{"compound": "the aqueous cleavage of the Si-N bond of Si(CH2SiH3)(OH)2-NHSiH3 (a cluster model of SiCN) by H3PO4 with H3O⁺", "system": "3 further explicit waters, etchant at 1 mol/L, its parts already together, associative path", "method": "PBE0-D3(BJ)/SMD//B3LYP-D4", "remark": "this method missed its lab check", "Gibbs energy change ΔG for forming the prereaction complex from the separated reactants at 25 °C [kJ/mol]": 4.6, "Gibbs free energy of the first transition state (Si-O bond formation) relative to the separated reactants at 25 °C [kJ/mol]": 39.7, "ΔG(separated reactants → intermediate adduct) at 25 °C [kJ/mol]": 9.9, "ΔG of the product complex vs. separated reactants (25 °C) [kJ/mol]": -54.7}
{"compound": "the aqueous cleavage of the Si-N bond of Si(NH2)3-NH2 (a cluster model of silicon nitride) by HF2⁻", "system": "2 further explicit waters, etchant at 1 mol/L, associative path", "method": "DLPNO-CCSD(T)/CBS//B3LYP-D4 plus ωB97M-V/SMD solvation", "remark": "this method missed its lab check", "Gibbs energy change ΔG for forming the prereaction complex from the separated reactants at 25 °C [kJ/mol]": 32.0, "Gibbs free energy of the first transition state (Si-F bond formation) relative to the separated reactants at 25 °C [kJ/mol]": 48.3, "free energy of intermediate 1 (adduct) at 25 °C with respect to the separated reactants [kJ/mol]": -20.7, "Gibbs free energy of the second intermediate (adduct) relative to the separated reactants at 25 °C [kJ/mol]": -20.0, "ΔG of TS2 vs. separated reactants (Si–N cleavage, 25 °C) [kJ/mol]": 8.7, "ΔG of the product complex vs. separated reactants (25 °C) [kJ/mol]": -60.4}
{"compound": "the aqueous cleavage of the Si-Si bond of Si(OH)3-SiH2BH3⁻ (a cluster model of boron-doped silicon) by HF2⁻", "system": "3 further explicit waters, etchant at 1 mol/L, associative path", "method": "ωB97M-V/C-PCM//B3LYP-D4", "remark": "this method missed its lab check; continuum solvation is poor at so high a charge", "Gibbs energy change ΔG for forming the prereaction complex from the separated reactants at 25 °C [kJ/mol]": 10.5, "Gibbs free energy of the first transition state (Si-F bond formation) relative to the separated reactants at 25 °C [kJ/mol]": 60.6, "ΔG(separated reactants → intermediate adduct) at 25 °C [kJ/mol]": 53.3, "relative Gibbs free energy of transition state 2 at 25 °C (Si–Si bond cleavage and H transfer, separated reactants taken as zero) [kJ/mol]": 121.9, "ΔG of the product complex vs. separated reactants (25 °C) [kJ/mol]": -116.6}
{"compound": "aqueous cleavage of the B-O bond of B(OH)2-OSi(OH)3 (a cluster model of borosilicate glass) by HF with HCl", "system": "explicit solvation by 3 extra waters, 1 molar etchant in preassociated form, associative channel", "method": "ωB97M-V/SMD//B3LYP-D4", "remark": "this method missed its lab check", "Gibbs energy change ΔG for forming the prereaction complex from the separated reactants at 25 °C [kJ/mol]": 21.3}
{"compound": "cleavage of the Si–O bond by aqueous OH⁻ in the Si(OH)3-OSi(OSiH3)3 cluster model of SiO2", "system": "associative pathway, 3 additional explicit waters, etchant concentration 1 mol/L", "method": "PBE0-D3(BJ)/SMD//B3LYP-D4", "remark": "this method missed its lab check", "Gibbs energy change ΔG for forming the prereaction complex from the separated reactants at 25 °C [kJ/mol]": -19.7, "activation free energy ΔG‡ from the isolated reactants to TS1 at 25 °C (H transfer with formation of the Si-O bond) [kJ/mol]": 40.1, "ΔG(separated reactants → intermediate adduct) at 25 °C [kJ/mol]": 10.7, "ΔG of TS2 vs. separated reactants (Si–O cleavage, 25 °C) [kJ/mol]": 24.1, "ΔG of the product complex vs. separated reactants (25 °C) [kJ/mol]": -18.8}
{"compound": "wet-etch step in which HF in water breaks the Zn-Te bond of the ZnTe cluster model Zn(OH)(H2O)2-TeH", "system": "3 additional explicit waters, etchant concentration 1 mol/L, via initial coordination of the entering group to the metal", "method": "LC-ωPBE-D3(BJ)/SMD//B3LYP-D4", "remark": "this method missed its lab check; includes the metal's uptake of water; the metal may hold too few waters", "Gibbs energy change ΔG for forming the prereaction complex from the separated reactants at 25 °C [kJ/mol]": -34.9, "Gibbs free energy of the first transition state (Zn-F bond formation) relative to the separated reactants at 25 °C [kJ/mol]": -2.0, "relative Gibbs energy ΔG of the intermediate (bond uncleaved, incoming non-water group bound to the metal, 25 °C, separated reactants as zero) [kJ/mol]": -33.8, "ΔG of the product complex vs. separated reactants (25 °C) [kJ/mol]": 4.5}
{"compound": "Ge-Si bond breaking by H2O in the water-solvated GeH2(SiH3)-SiH3 cluster model of SiGe", "system": "pure water, 4 explicit water molecules added, direct reaction, no adduct formed", "method": "r2SCAN-D4/SMD//B3LYP-D4", "remark": "this method missed its lab check", "Gibbs energy change ΔG for forming the prereaction complex from the separated reactants at 25 °C [kJ/mol]": 24.3, "G_rel of the intermediate after bond scission and attachment of a new group to the center (25 °C, reference: separated reactants) [kJ/mol]": 187.5, "ΔG of the product complex vs. separated reactants (25 °C) [kJ/mol]": 35.7}
{"compound": "the aqueous cleavage of the Si-P bond of SiH2(OH)-PH2 (a cluster model of phosphorus-doped silicon) by OH⁻ with N(CH3)4⁺", "system": "3 further explicit waters, etchant at 1 mol/L, its parts already together, associative path", "method": "r2SCAN-D4/SMD//B3LYP-D4", "remark": "this method missed its lab check", "Gibbs energy change ΔG for forming the prereaction complex from the separated reactants at 25 °C [kJ/mol]": -22.6, "activation free energy ΔG‡ from the isolated reactants to TS1 at 25 °C (H transfer with formation of the Si-O bond) [kJ/mol]": 32.8, "free energy of intermediate 1 (adduct) at 25 °C with respect to the separated reactants [kJ/mol]": -1.6, "Gibbs free energy of the second intermediate (bond cleaved, new group on the central atom) relative to the separated reactants at 25 °C [kJ/mol]": -30.9, "Gibbs free energy of TS3 (H transfer) relative to the separated reactants at 25 °C [kJ/mol]": -35.2, "ΔG of the product complex vs. separated reactants (25 °C) [kJ/mol]": -81.2}
{"compound": "aqueous cleavage of the Si-O bond of Si(CH3)(OH)2-OSiH3 (a cluster model of a low-k organosilicate) by acetic acid", "system": "associative pathway, 3 additional explicit waters, etchant concentration 1 mol/L", "method": "PBE0-D3(BJ)/SMD//B3LYP-D4", "remark": "this method missed its lab check", "Gibbs energy change ΔG for forming the prereaction complex from the separated reactants at 25 °C [kJ/mol]": 10.5, "activation free energy ΔG‡ from the isolated reactants to TS1 at 25 °C (H transfer with formation of the Si-O bond) [kJ/mol]": 77.4, "ΔG(separated reactants → intermediate adduct) at 25 °C [kJ/mol]": 79.4, "ΔG of TS2 vs. separated reactants (Si–O cleavage, 25 °C) [kJ/mol]": 85.1, "ΔG of the product complex vs. separated reactants (25 °C) [kJ/mol]": 42.7}
{"compound": "the aqueous cleavage of the In-O bond of In(OH)2(H2O)-OSn(OH)3 (a cluster model of an oxide of In, Ga, Zn or Sn, such as IGZO or ITO) by H3PO4", "system": "3 further explicit waters, etchant at 1 mol/L, a path on which the metal first binds the new group", "method": "LC-ωPBE-D3(BJ)/SMD//B3LYP-D4", "remark": "this method missed its lab check; includes the metal's uptake of water; the metal may hold too few waters; forms with a further bridge, which can be much lower, were left out", "Gibbs energy change ΔG for forming the prereaction complex from the separated reactants at 25 °C [kJ/mol]": -108.8, "Gibbs free energy of the first transition state (In-O bond formation) relative to the separated reactants at 25 °C [kJ/mol]": -105.4, "ΔG of TS2 vs. separated reactants (In–O cleavage, 25 °C) [kJ/mol]": -96.3, "ΔG of the product complex vs. separated reactants (25 °C) [kJ/mol]": -109.7}
{"compound": "the aqueous cleavage of the Si-O bond of SiH(GeH3)2-OH (a cluster model of SiGe) by acid hydrolysis with H3O⁺", "system": "3 further explicit waters, etchant at 1 mol/L, associative path", "method": "PBE0-D3(BJ)/SMD//B3LYP-D4", "remark": "this method missed its lab check; probably too high, as the hydronium must stay beside the bond", "Gibbs energy change ΔG for forming the prereaction complex from the separated reactants at 25 °C [kJ/mol]": 21.7, "activation free energy ΔG‡ from the isolated reactants to TS1 at 25 °C (H transfer with formation of the Si-O bond) [kJ/mol]": 55.8, "ΔG(separated reactants → intermediate adduct) at 25 °C [kJ/mol]": 48.5, "Gibbs energy of the Si–O cleavage/H-transfer transition state TS2 at 25 °C relative to the reactants at infinite separation [kJ/mol]": 55.6}
{"compound": "the aqueous cleavage of the Si-N bond of Si(SiH3)2(NH2)-NHSiH3 (a cluster model of silicon-rich nitride) by OH⁻", "system": "3 further explicit waters, etchant at 1 mol/L, associative path", "method": "LC-ωPBE-D3(BJ)/SMD//B3LYP-D4", "remark": "this method missed its lab check", "Gibbs energy change ΔG for forming the prereaction complex from the separated reactants at 25 °C [kJ/mol]": 29.3, "Gibbs free energy of the first transition state (Si-O bond formation) relative to the separated reactants at 25 °C [kJ/mol]": 49.1, "free energy of intermediate 1 (adduct) at 25 °C with respect to the separated reactants [kJ/mol]": 27.9, "relative Gibbs energy of TS2 (hydrogen transfer, 25 °C, separated reactants as zero) [kJ/mol]": 48.8, "Gibbs free energy of the second intermediate (adduct) relative to the separated reactants at 25 °C [kJ/mol]": 21.6, "ΔG(TS3, Si–O formation) vs. separated reactants at 25 °C [kJ/mol]": 66.1}
{"compound": "acid attack by aqueous H3O⁺ on the silicon nitride model cluster Si(OH)3-NHSiH3 with hydrolysis of its Si–N bond", "system": "no further explicit waters, etchant at 1 mol/L, associative path", "method": "ωB97M-V/SMD//B3LYP-D4", "remark": "this method missed its lab check; with so few waters the separated reactants lie too high, so the etchant seems too reactive", "Gibbs energy change ΔG for forming the prereaction complex from the separated reactants at 25 °C [kJ/mol]": -30.1, "ΔG(separated reactants → intermediate adduct) at 25 °C [kJ/mol]": -27.1, "ΔG of TS2 vs. separated reactants (Si–N cleavage, 25 °C) [kJ/mol]": 22.7, "ΔG of the product complex vs. separated reactants (25 °C) [kJ/mol]": -88.9}
{"compound": "OH⁻/N(CH3)4⁺ etching of the Ge-H bond of the GeH2(SiH3)-H cluster (model for SiGe) in water", "system": "3 extra explicit H2O, [preassociated etchant] = 1 M, direct route, no adduct", "method": "ωB97M-V/SMD//B3LYP-D4", "remark": "this method missed its lab check", "Gibbs energy change ΔG for forming the prereaction complex from the separated reactants at 25 °C [kJ/mol]": 23.7, "G_rel of the intermediate after bond scission and attachment of a new group to the center (25 °C, reference: separated reactants) [kJ/mol]": 108.1, "ΔG of the product complex vs. separated reactants (25 °C) [kJ/mol]": 15.4}
{"compound": "the aqueous oxidation of the Ge-Si bond of GeH2(OH)-SiH3 (a cluster model of SiGe) by H2O2 with F⁻", "system": "3 further explicit waters, etchant at 1 mol/L, its parts already together, multistep oxidation", "method": "PBE0-D3(BJ)/SMD//B3LYP-D4", "remark": "this method missed its lab check", "Gibbs energy change ΔG for forming the prereaction complex from the separated reactants at 25 °C [kJ/mol]": 8.7, "Gibbs free energy of the first transition state (Si-O bond formation and 2 H transfers) relative to the separated reactants at 25 °C [kJ/mol]": 65.8, "free energy of the intermediate before bond cleavage with respect to the isolated reactants at 25 °C [kJ/mol]": 54.6, "Gibbs energy of the second transition state relative to the separated reactants (Ge-O forms, Ge-Si breaks and O-O breaks, 25 °C) [kJ/mol]": 70.6, "ΔG of the product complex vs. separated reactants (25 °C) [kJ/mol]": -413.3}
{"compound": "aqueous InCl2(H2O)-NHIn(OH)2(H2O) + HF + H3O⁺ reaction (In–N cleavage, InN cluster model)", "system": "reactants plus 3 explicit H2O, preformed etchant complex conc. 1 M, incoming group attaches to the metal first", "method": "LC-ωPBE-D3(BJ)/SMD//B3LYP-D4", "remark": "this method missed its lab check; includes the metal's uptake of water; the metal may hold too few waters; forms with a further bridge, which can be much lower, were left out", "Gibbs energy change ΔG for forming the prereaction complex from the separated reactants at 25 °C [kJ/mol]": -89.4, "Gibbs free energy of the first transition state (In-F bond formation) relative to the separated reactants at 25 °C [kJ/mol]": -72.4, "relative Gibbs energy ΔG of the intermediate (bond uncleaved, incoming non-water group bound to the metal, 25 °C, separated reactants as zero) [kJ/mol]": -91.3, "Gibbs energy of the In–N cleavage/H-transfer transition state TS2 at 25 °C relative to the reactants at infinite separation [kJ/mol]": -23.1}
{"compound": "wet-etch step in which H3PO4 in water breaks the Ge-O bond of the SiGe cluster model Ge(SiH3)3-OH", "system": "adduct-free direct pathway, 1 M etchant, 3 added explicit waters", "method": "ωB97M-V/SMD//B3LYP-D4", "remark": "this method missed its lab check", "Gibbs energy change ΔG for forming the prereaction complex from the separated reactants at 25 °C [kJ/mol]": 15.0, "activation free energy with respect to the isolated reactants at 25 °C (Ge–O scission with new Ge–O bond formation and 2 H transfers) [kJ/mol]": 50.3, "ΔG of the product complex vs. separated reactants (25 °C) [kJ/mol]": -2.7}
{"compound": "oxidative attack of aqueous H2O2, together with HF, on the Si–Ge bond of the SiGe model cluster SiH(GeH3)2-GeH3", "system": "nonconcerted oxidation, 3 additional explicit H₂O, 1 M preformed etchant complex", "method": "PBE0-D3(BJ)/SMD//B3LYP-D4", "remark": "this method missed its lab check", "Gibbs energy change ΔG for forming the prereaction complex from the separated reactants at 25 °C [kJ/mol]": 20.5, "Gibbs free energy of the first transition state (Si-O bond formation and 2 H transfers) relative to the separated reactants at 25 °C [kJ/mol]": 121.5, "ΔG(separated reactants → intermediate adduct) at 25 °C [kJ/mol]": 121.1, "G(TS2) − G(separated reactants), Ge–O forms, Si–Ge breaks, O–O breaks, 2 H transfers, 25 °C [kJ/mol]": 122.1, "ΔG of the product complex vs. separated reactants (25 °C) [kJ/mol]": -379.2}
{"compound": "cleavage of the Sn–O bond in the tin-oxo resist model cluster Sn(CH3)(OH)2-OSn(OH)2CH3 by aqueous NH3", "system": "3 additional explicit waters, etchant concentration 1 mol/L, via initial coordination of the entering group to the metal", "method": "PBE0-D3(BJ)/SMD//B3LYP-D4", "remark": "this method missed its lab check; includes the metal's uptake of water; the metal may hold too few waters; forms with a further bridge, which can be much lower, were left out", "Gibbs energy change ΔG for forming the prereaction complex from the separated reactants at 25 °C [kJ/mol]": -10.3, "relative Gibbs energy ΔG of the intermediate (bond uncleaved, incoming non-water group bound to the metal, 25 °C, separated reactants as zero) [kJ/mol]": -26.9, "ΔG of TS2 vs. separated reactants (Sn–O cleavage, 25 °C) [kJ/mol]": 1.0, "ΔG of the product complex vs. separated reactants (25 °C) [kJ/mol]": -7.4}
{"compound": "the aqueous cleavage of the Ge-O bond of Ge(OGeH3)2(OH)-OGeH3 (a cluster model of GeO2) by H3PO4", "system": "3 further explicit waters, etchant at 1 mol/L, associative path", "method": "PBE0-D3(BJ)/SMD//B3LYP-D4", "remark": "this method missed its lab check", "Gibbs energy change ΔG for forming the prereaction complex from the separated reactants at 25 °C [kJ/mol]": -4.9, "Gibbs free energy of the first transition state (Ge-O bond formation) relative to the separated reactants at 25 °C [kJ/mol]": 26.1, "free energy of intermediate 1 (adduct) at 25 °C with respect to the separated reactants [kJ/mol]": 19.3, "Gibbs free energy of TS2 (2 H transfers) relative to the separated reactants at 25 °C [kJ/mol]": 33.9, "Gibbs free energy of the second intermediate (adduct) relative to the separated reactants at 25 °C [kJ/mol]": 17.1, "TS3 free energy vs. free reactants (Ge-O bond rupture, 25 °C) [kJ/mol]": 33.5}
{"compound": "F⁻-induced Si–O scission of Si(OH)3-OSi(NH2)3 (SiON cluster model) in water", "system": "associative pathway, 3 additional explicit waters, etchant concentration 1 mol/L", "method": "PBE0-D3(BJ)/SMD//B3LYP-D4", "remark": "this method missed its lab check", "Gibbs energy change ΔG for forming the prereaction complex from the separated reactants at 25 °C [kJ/mol]": 7.7, "Gibbs free energy of the first transition state (Si-F bond formation) relative to the separated reactants at 25 °C [kJ/mol]": 49.4, "ΔG(separated reactants → intermediate adduct) at 25 °C [kJ/mol]": 34.6, "ΔG of TS2 vs. separated reactants (Si–O cleavage, 25 °C) [kJ/mol]": 58.3, "ΔG of the product complex vs. separated reactants (25 °C) [kJ/mol]": 22.8}
{"compound": "two-HF aqueous cleavage of the Si-N bond in the SiO_xN_y model cluster Si(OSiH3)3-NHSiH3", "system": "explicit solvation by 3 extra waters, 1 molar etchant in preassociated form, associative channel", "method": "ωB97M-V/SMD//B3LYP-D4", "remark": "this method missed its lab check", "Gibbs energy change ΔG for forming the prereaction complex from the separated reactants at 25 °C [kJ/mol]": 32.9, "Gibbs free energy of the first transition state (Si-F bond formation) relative to the separated reactants at 25 °C [kJ/mol]": 46.5, "ΔG(separated reactants → intermediate adduct) at 25 °C [kJ/mol]": 1.5, "ΔG of TS2 vs. separated reactants (Si–N cleavage, 25 °C) [kJ/mol]": 17.0, "ΔG of the product complex vs. separated reactants (25 °C) [kJ/mol]": -44.6}
{"compound": "the aqueous oxidation of the Si-H bond of Si(SiH3)F2-H (a cluster model of silicon) by H2O2 with HCl", "system": "3 further explicit waters, etchant at 1 mol/L, its parts already together, multistep oxidation", "method": "DLPNO-CCSD(T)/CBS//B3LYP-D4 plus ωB97M-V/SMD solvation", "remark": "this method missed its lab check", "Gibbs energy change ΔG for forming the prereaction complex from the separated reactants at 25 °C [kJ/mol]": 25.4, "ΔG(separated reactants → intermediate adduct) at 25 °C [kJ/mol]": 61.6, "Gibbs energy of the second transition state relative to the separated reactants (Si-O forms, H-O forms, Si-H breaks, O-O breaks and H transfer, 25 °C) [kJ/mol]": 100.8, "ΔG of the product complex vs. separated reactants (25 °C) [kJ/mol]": -462.0}
{"compound": "the aqueous cleavage of the Si-Ge bond of Si(GeH3)3-GeH3 (a cluster model of SiGe) by F⁻ with NH4⁺", "system": "3 further explicit waters, etchant at 1 mol/L, its parts already together, associative path", "method": "LC-ωPBE-D3(BJ)/SMD//B3LYP-D4", "remark": "this method missed its lab check", "Gibbs energy change ΔG for forming the prereaction complex from the separated reactants at 25 °C [kJ/mol]": 24.0, "Gibbs free energy of the first transition state (Si-F bond formation) relative to the separated reactants at 25 °C [kJ/mol]": 82.4, "free energy of intermediate 1 (adduct) at 25 °C with respect to the separated reactants [kJ/mol]": 76.2, "ΔG of TS2 vs. separated reactants (Si–Ge cleavage, 25 °C) [kJ/mol]": 115.4, "Gibbs free energy of the second intermediate (bond cleaved, new group on the central atom) relative to the separated reactants at 25 °C [kJ/mol]": 110.0, "G(TS3, 2 H transfers) − ΣG(isolated reactants) at 25 °C [kJ/mol]": 137.8}